Calculated properties

DFT (PBEsol) predicts that Al4As3P (Pm-3m) has a crystallographic density Dx of 4.294 g/cc, an average nearest-neighbour interatomic distance of 2.600 Å, an a-axis length of 5.200 Å, an average distance between As and its 6 nearest neighbours of 2.600 Å and an average distance between P and its 6 nearest neighbours of 2.600 Å.
DFT (PBEsol) gives Mg6S4TeSe (P3) a crystallographic density Dx of 2.700 g/cc, an average nearest-neighbour interatomic distance of 2.478 Å, an a-axis length of 7.178 Å, a lattice constant c of 6.626 Å, an average distance between Se and its 4 nearest neighbours of 2.546 Å and an average distance between Te and its 4 nearest neighbours of 2.756 Å.